| compound | symmetry | method | per-atom electron population of the occupied Bi(6s) states | centroid of the occupied Bi 6s PDOS (E_VBM = 0) [eV] | per-atom electron population of the occupied Bi(6p) states | centroid of the occupied Bi 6p PDOS (E_VBM = 0) [eV] | per-atom electron population of the occupied Mn(3d) states | centroid of the occupied Mn 3d PDOS (E_VBM = 0) [eV] |
|---|---|---|---|---|---|---|---|---|
| Bi3Mn2O7 | P21 | r²SCAN+U | 1.7 | -8.88 | 1.4 | -4.03 | 5.0 | -2.99 |